Calculated properties

Compound; Symmetry; System; Functional; Calculated band gap [eV]
rhombohedral LaOF; R-3m; (11-20) surface, 4.0 Å film; WC; 4.25
HfTiN; Cmmm; (100) surface, 13.9 Å film; DFT-LDA; 0.00